Simulation summary

Formula	Symmetry	Functional	Volume [Å³/atom]
Sc2CuAl3	P-6m2	SG4	17